Calculated properties

crystal & case & functional & remark & result \\
\hline
HI* + * → H* + I* on Ni/Si-terminated NiSi(111), with * a surface site & - & harmonic transition-state theory on rev-vdW-DF2 & this method missed its lab check on barriers; the saddle is mainly another motion than the bond's breaking & 200 °C forward rate constant, log10(k/s⁻¹) 12.2; 300 °C forward rate constant, log10(k/s⁻¹) 12.3; 400 °C forward rate constant, log10(k/s⁻¹) 12.3; log10 of the site-normalized backward rate constant in s⁻¹ at unit coverages, 300 °C -3.1; reactive sticking coefficient at 300 °C (log10) -0.1 \\
Rh(CH$_{2}$CHCH$_{2}$)$_{2}$* → Rh(CH$_{2}$CHCH$_{2}$)* + CH$_{2}$CHCH$_{2}$* step on Si-terminated RhSi(011), MnP prototype, with b < a < c & - & harmonic transition-state theory on rev-vdW-DF2 & this method missed its lab check on barriers & 200 °C forward rate constant, log10(k/s⁻¹) 8.9; 300 °C forward rate constant, log10(k/s⁻¹) 9.7; 400 °C forward rate constant, log10(k/s⁻¹) 10.3; log10 of the site-normalized backward rate constant in s⁻¹ at unit coverages, 300 °C 4.2 \\
reaction Ru(C6H6)(chd)* → Ru(chd)* + C6H6* on Ru(0001) precovered with 3.8 NH per nm² & 1.59 nm² cell, chd: 1,3-cyclohexadiene & harmonic transition-state theory on RPBE//rev-vdW-DF2 & the path may rise further; only an estimate, as no saddle converged; may be too fast, as any rise to the separated fragments isn't counted; the reactant is unbound in this method, so this means little & 200 °C forward rate constant, log10(k/s⁻¹) 3.0; 300 °C forward rate constant, log10(k/s⁻¹) 4.7; 400 °C forward rate constant, log10(k/s⁻¹) 5.8 \\
elementary step SiBr$_{3}$CH$_{3}$* + * → SiBr$_{2}$CH$_{3}$* + Br* on TaSi$_{2}$(10-12) with Si termination & - & harmonic transition-state theory on RPBE//rev-vdW-DF2 & the reactant is unbound in this method, so this means little & 200 °C forward rate constant, log10(k/s⁻¹) 5.6; 300 °C forward rate constant, log10(k/s⁻¹) 6.8; 400 °C forward rate constant, log10(k/s⁻¹) 7.6 \\
the reaction N2H4* + F* → NH2NH* + HF* on N/Ti-terminated TiN(100) & - & harmonic transition-state theory on r²SCAN+rVV10//rev-vdW-DF2 & the same calculation in rev-vdW-DF2 missed its lab check on barriers; freeing the products takes more than this barrier; only an estimate, as no saddle converged; a reactant or product has no intact minimum & 200 °C forward rate constant per site at unit coverages, log10(k/s⁻¹) 0.8; 300 °C forward rate constant per site at unit coverages, log10(k/s⁻¹) 3.0; 400 °C forward rate constant per site at unit coverages, log10(k/s⁻¹) 4.5 \\
elementary step SiClF$_{3}$* + * → SiClF$_{2}$* + F* on Mo$_{3}$Si(110) with Si termination & - & harmonic transition-state theory on optB88-vdW//rev-vdW-DF2 & the same calculation in rev-vdW-DF2 missed its lab check on barriers & 200 °C forward rate constant, log10(k/s⁻¹) 4.9; 300 °C forward rate constant, log10(k/s⁻¹) 6.1; 400 °C forward rate constant, log10(k/s⁻¹) 6.9; log10 of the site-normalized backward rate constant in s⁻¹ at unit coverages, 300 °C 0.3; reactive sticking coefficient at 300 °C (log10) -6.7 \\
the reaction cyclo[CH2CH2CH2CH2CHCH]* → cyclo[CH2CH2CH2CHCHCH]* + H* on Si-terminated TiSi(210) (axes b < c < a) & - & harmonic transition-state theory on r²SCAN+rVV10//rev-vdW-DF2 & the same calculation in rev-vdW-DF2 missed its lab check on barriers & 200 °C forward rate constant, log10(k/s⁻¹) 5.7; 300 °C forward rate constant, log10(k/s⁻¹) 6.7; 400 °C forward rate constant, log10(k/s⁻¹) 7.5; log10 of the site-normalized backward rate constant in s⁻¹ at unit coverages, 300 °C 9.0; reactive sticking coefficient at 300 °C (log10) -2.4 \\
the reaction SiCl2OH* → SiCl2* + OH* on Si-terminated hexagonal MoSi2(10-11) & - & harmonic transition-state theory on r²SCAN+rVV10//rev-vdW-DF2 & the same calculation in rev-vdW-DF2 missed its lab check on barriers & 200 °C forward rate constant, log10(k/s⁻¹) 11.0; 300 °C forward rate constant, log10(k/s⁻¹) 11.4; 400 °C forward rate constant, log10(k/s⁻¹) 11.6; log10 of the site-normalized backward rate constant in s⁻¹ at unit coverages, 300 °C 9.7 \\
elementary step SiClI$_{3}$* + * → SiClI$_{2}$* + I* on NiSi$_{2}$(111) with Si termination & - & harmonic transition-state theory on rev-vdW-DF2 & this method missed its lab check on barriers & 200 °C forward rate constant, log10(k/s⁻¹) 10.3; 300 °C forward rate constant, log10(k/s⁻¹) 10.8; 400 °C forward rate constant, log10(k/s⁻¹) 11.2; log10 of the site-normalized backward rate constant in s⁻¹ at unit coverages, 300 °C -0.5; reactive sticking coefficient at 300 °C (log10) -0.9 \\
the reaction SiBrN(CH3)2* → N(CH3)2* + SiBr* on Si-terminated C54-TiSi2(111) & - & harmonic transition-state theory on rev-vdW-DF2 & this method missed its lab check on barriers & 200 °C forward rate constant, log10(k/s⁻¹) 7.0; 300 °C forward rate constant, log10(k/s⁻¹) 8.0; 400 °C forward rate constant, log10(k/s⁻¹) 8.7 \\
H$_{2}$* → 2 H* on Pt(111) & - & harmonic transition-state theory on RPBE//rev-vdW-DF2 & the path may rise further; probably too high; it probably has a faster way to split; only an estimate, as no saddle converged & 200 °C forward rate constant, log10(k/s⁻¹) 10.9; 300 °C forward rate constant, log10(k/s⁻¹) 11.1; 400 °C forward rate constant, log10(k/s⁻¹) 11.2; log10 of the site-normalized backward rate constant in s⁻¹ at unit coverages, 300 °C 7.9; reactive sticking coefficient at 300 °C (log10) -1.4 \\
elementary step CH$_{2}$C* → CHC* + H* on the N-terminated (10-11) surface of ε-phase TaN & - & harmonic transition-state theory on RPBE//rev-vdW-DF2 & - & 200 °C forward rate constant, log10(k/s⁻¹) 4.4; 300 °C forward rate constant, log10(k/s⁻¹) 5.9; 400 °C forward rate constant, log10(k/s⁻¹) 6.9; log10 of the site-normalized backward rate constant in s⁻¹ at unit coverages, 300 °C 3.8 \\